| formula | space group | case | functional | remark | electron effective mass [m_e] |
|---|---|---|---|---|---|
| Cd1 Pb1 Se2 | P3m1, trigonal | - | TM | - | 0.23 |
| Cl4 H2 Sn2 | P2_1/c, monoclinic | 2 GPa | DFT-LDA | doubtful | 1.21 |
| O6 Se1 Y2 | I-42m, tetragonal | -2% equibiaxial strain in (110) | GLLB-SC | - | 0.91 |
| Se2 Si1 | P2_1/c, monoclinic | with the lattice vectors of SiS2 | DFT (PBEsol) | - | 0.60 |
| hexagonal Y2O3 | P-3m1, trigonal | uniaxial strain ε = -3% along [11-20] | GLLB-SC | - | 0.91 |
| C10H5ClF2N2OS | P-1, triclinic | - | DFT-LDA | doubtful | 4.04 |
| Ga4B2N4AsP | Cm | - | HSE06 hybrid DFT | - | 0.33 |
| C14H8S6 | P2_1/c, monoclinic | 3 GPa | PBEsol+D3(BJ) | - | 1.76 |